compound	space group	theory	volume per atom [Å³/atom]
Ba3GeN	Pm-3m, #221	PBEsol	31